| Formula | Space group | Functional | Remark | Enthalpy of mixing ΔH_mix from the Pm-3m end members Co4C and Ir4C [meV per atom] |
|---|---|---|---|---|
| Co2Ir2C | P4/mmm | optB88-vdW | doubtful: it includes the strain energy of another functional's geometry | -51.83 |